| Formula | Method | W_sep [J m-2] | Shortest interfacial contact distance [Å] | Interface dipole [eV] |
|---|---|---|---|---|
| Cu2O(111) on top of RbSmO2(0001) | r2SCAN+rVV10 | 0.343 | 2.93 | 2.49 |
| RbNdS2(10-14) on top of CuInSe2(110) | r2SCAN+rVV10 | 0.562 | 2.20 | -1.33 |